Computed values

When BH3(a) → BH2(a) + H(a) on the Mo(110) surface with a preadsorbed fluorine density of 7.1 atoms/nm² (1.12 nm² surface supercell) is calculated with harmonic transition-state theory on RPBE//rev-vdW-DF2 (remark: the layer rearranges into a higher form than its reference, and a lower one may exist; any barrier to entering the layer is left out), the log₁₀ of the reaction probability per gas-surface collision at 300 °C, without blocking by the layer is 0.0.
We ran harmonic transition-state theory on optB88-vdW//rev-vdW-DF2 on the reaction CH3CH2OH* → CH3CH2O* + H* on Ru(0001) precovered with 1.9 (Cp) per nm² (1.59 nm² cell) (remark: the same calculation in rev-vdW-DF2 missed its lab check on clean surfaces' barriers; any barrier to entering the layer is left out) and found that its log₁₀ of the reaction probability per gas-surface collision at 300 °C, without blocking by the layer is -0.8.